When tetragonal Cl₆K₂Re [No. 128] is calculated with r2SCAN+rVV10, the computed minimum vertical gap between the valence and conduction bands is 1.90 eV. We ran r2SCAN on Li2MnRhP2 [P4/nmm] and found that its ΔH_f is -0.78 eV/atom. We ran r2SCAN+U on silver nickel fluoride (Ag₃Ni₂F₇) [No. 71] and found that its density ρ is 6.22 g cm⁻³ and its E_compound − E_competing phases is 38 meV per atom. When Cs2MgHg2Te4 [I-42d] is calculated with PBE, the density ρ is 3.52 g cm⁻³, the E_compound − E_competing phases is 57 meV per atom and the cohesive energy E_c is 2.06 eV/atom. We ran r2SCAN on Li₂Pt₄ZnAl intermetallic [No. 123] and found that its shear modulus μ is 56 GPa and its Young modulus is 150 GPa. When palladium chloride (PdCl₃) [No. 5] is calculated with r2SCAN+rVV10, the density ρ is 3.84 g cm⁻³, the E_compound − E_competing phases is 50 meV per atom and the cohesive energy E_c is 2.68 eV/atom. When Br₆ClCs₂Sb [No. 225] is calculated with HSEsol, the ΔH_f is -1.09 eV/atom. When Bi₂Cl₂F₂O [No. 12] is calculated with HSE06, the computed band gap E_g is 4.13 eV.